{"compound": "amorphous InGaZnO4 of low density (5.53 g/cm³)", "system": "In atom (bonded to 5 O; 3.26 Å from the defect) at interstitial H (charge -1; as H on metal; nearest metals In at 1.8 Å, In at 2.0 Å, In at 3.3 Å, Zn at 3.4 Å and Ga at 3.4 Å)", "method": "r2SCAN meta-GGA", "remark": "such values missed their lab check, which had only other elements; a learned potential made the glass; usually not the lowest form at this charge", "¹¹⁵In C_Q [MHz]": 252, "quadrupolar asymmetry": 0.50}